Crystal	System	Functional	Remark	Result
otherwise H-covered Si(001)-2×1 with rebonded SB steps	reaction BH3(g) → BH2* + H* (dissociative adsorption) at the two atoms of the upper terrace's last dimer (bare Si and bare Si), 4.73 nm² cell	rev-vdW-DF2//r²SCAN+rVV10	not checked against measurements	E_ads before reaction (negative = bound) -2.03 eV; E(product) − E(separated reactants) -2.00 eV
α-quartz SiO2(0001) with 9.7 F per nm²	etch step (*O)2SiF2 + ClF3(g) → (*O)SiF3 + *OClF2 (ClF3 breaking the Si-O back bond), A = 1.44 nm² per surface cell	r²SCAN+rVV10	not checked against measurements	E_ads before reaction (negative = bound) -0.32 eV